Computed values

Compound  Space group  System  Method  Remark  Result
SnGe4  R3m  uniaxial [0001] strain of +0.8%  DFT-PBEsol  -  density of states N(E) averaged over approximately EF ± 0.2 eV 0.060 states/eV per atom; E_strain 0.586 meV atom⁻¹; stress along the uniaxial loading direction (positive for tension) 0.857 GPa
SrZn5  F-43m  -  rMS-RPBEl  doubtful  density of states N(E) averaged over approximately EF ± 0.2 eV 0.421 states/eV per atom
CaPtGeSi2  I4mm  -  WC  -  density of states N(E) averaged over approximately EF ± 0.2 eV 0.272 states/eV per atom
SnCoGe  F-43m  -  SOGGA  -  density of states N(E) averaged over approximately EF ± 0.2 eV 0.501 states/eV per atom; Hill shear modulus 37.54 GPa; isotropic Young's modulus in the Voigt–Reuss–Hill (VRH) scheme 102.5 GPa; elastic stiffness c11 192.6 GPa; elastic stiffness c12 93.85 GPa; elastic stiffness c44 31.22 GPa